Computed values

* In2O3 (amorphous), In atom (bonded to 4 O; to 5 O without the defect; 3.67 Å from the defect) at an O vacancy holding one H (charge +1; as H on metal; the missing O was bonded to 4 In; nearest metals In at 2.0 Å, In at 2.5 Å, In at 2.6 Å, In at 3.0 Å and In at 3.7 Å): HSE06 on r2SCAN geometries (remark: such values missed their lab check, which had only other elements; a learned potential made the glass) indium-115 quadrupolar coupling C_Q 227 MHz
* InGaZnO4 (amorphous), In atom (bonded to 6 O at 2.11 to 2.32 Å), non-defective cell, melt-quench realization 3: HSE06 on r2SCAN geometries (remark: such values missed their lab check, which had only other elements; a learned potential made the glass) indium-115 quadrupolar coupling C_Q -188 MHz
* amorphous In-Ga-Zn oxide (In:Ga:Zn = 2:1:3), In atom (bonded to 4 O and 1 H; to 5 O without the defect; 1.79 Å from the defect) at an O vacancy holding one H (charge +1; as H on metal; the missing O was bonded to 2 In and 2 Zn; nearest metals In at 1.9 Å, Zn at 1.9 Å, In at 2.4 Å, Zn at 2.4 Å and Zn at 3.7 Å): LAK on r2SCAN geometries (remark: such values missed their lab check, which had only other elements; a learned potential made the glass) indium-115 quadrupolar coupling C_Q -274 MHz
* amorphous In-Ga-Zn-O (In:Ga:Zn = 5:1:3), In atom (bonded to 5 O at 2.05 to 2.20 Å), non-defective cell, melt-quench realization 3: LAK on r2SCAN geometries (remark: such values missed their lab check, which had only other elements; a learned potential made the glass) indium-115 quadrupolar coupling C_Q -116 MHz
* amorphous In-Ga-Zn-O (In:Ga:Zn = 4:1:1), In atom (bonded to 5 O at 2.07 to 2.37 Å), non-defective cell, melt-quench realization 2: HSE06 on r2SCAN geometries (remark: such values missed their lab check, which had only other elements; a learned potential made the glass) indium-115 quadrupolar coupling C_Q 246 MHz
* indium zinc oxide (amorphous, 2 In per 1 Zn), In atom (bonded to 4 O; 3.34 Å from the defect) at an O vacancy (charge 0; the missing O was bonded to 3 In; nearest metals In at 1.4 Å, In at 2.1 Å, In at 2.4 Å, In at 3.3 Å and In at 3.3 Å): HSE06 on r2SCAN geometries (remark: such values missed their lab check, which had only other elements; a learned potential made the glass) indium-115 quadrupolar coupling C_Q -254 MHz
* amorphous In-Ga-Zn-O (In:Ga:Zn = 10:1:1), In atom (bonded to 6 O at 2.12 to 2.20 Å), non-defective cell, melt-quench realization 1: LAK on r2SCAN geometries (remark: such values missed their lab check, which had only other elements; a learned potential made the glass) indium-115 quadrupolar coupling C_Q 109 MHz
* amorphous In-Ga-Zn-O (In:Ga:Zn = 2:2:1), In atom (bonded to 4 O at 2.05 to 2.20 Å), non-defective cell, melt-quench realization 7: r2SCAN with semicore states (remark: such values missed their lab check, which had only other elements; a learned potential made the glass) indium-115 quadrupolar coupling C_Q 324 MHz
* amorphous In-Ga-Zn oxide (In:Ga:Zn = 5:1:6), In atom (neighbours O at 2.11, 2.18, 2.24, 2.25 and 2.29 Å; H at 1.87 Å; nearest metal In at 3.07 Å; 1.87 Å from the defect) at an O vacancy holding two H (charge +2; as one H on metal and a hydroxyl; the missing O was bonded to 3 In; nearest metals In at 2.0 Å, In at 2.3 Å, In at 2.6 Å, In at 2.9 Å and In at 3.3 Å): LAK on r2SCAN geometries (remark: such values missed their lab check, which had only other elements; a learned potential made the glass) indium-115 quadrupolar coupling C_Q 179 MHz, asymmetry parameter η of the electric field gradient tensor 0.39
* amorphous In-Ga-Zn oxide (In:Ga:Zn = 3:1:2), In atom (bonded to 5 O at 2.07 to 2.34 Å), defect-free, quenched sample 6: HSE06 on r2SCAN geometries (remark: such values missed their lab check, which had only other elements; a learned potential made the glass; the sign means little, as η is near 1) indium-115 quadrupolar coupling C_Q 188 MHz
* amorphous In-Ga-Zn-O (In:Ga:Zn = 1:2:1), In atom (neighbours O at 2.07, 2.22, 2.25, 2.26 and 2.31 Å; H at 1.88 Å; nearest metal Ga at 2.97 Å; 1.88 Å from the defect) at an O vacancy holding one H (charge -1; as H on metal; the missing O was bonded to 2 In and 1 Ga; nearest metals Ga at 1.6 Å, In at 1.9 Å, In at 2.3 Å, In at 3.2 Å and Zn at 3.3 Å): HSE06 on r2SCAN geometries (remark: such values missed their lab check, which had only other elements; a learned potential made the glass; metals trap two of the electrons, and in HSE06 such forms are almost never as stable as charge +1) indium-115 quadrupolar coupling C_Q -196 MHz, asymmetry parameter η of the electric field gradient tensor 0.66
* amorphous In-Ga-Zn-O (In:Ga:Zn = 4:2:3), In atom (bonded to 5 O; 3.88 Å from the defect) at interstitial H (charge -1; as a hydroxyl; nearest metals Zn at 2.5 Å, In at 2.5 Å, In at 2.5 Å, In at 2.7 Å and Zn at 2.9 Å): LAK on r2SCAN geometries (remark: such values missed their lab check, which had only other elements; a learned potential made the glass; it may ionize in a larger cell; metals trap two of the electrons, and in HSE06 such forms are almost never as stable as charge +1) indium-115 quadrupolar coupling C_Q 217 MHz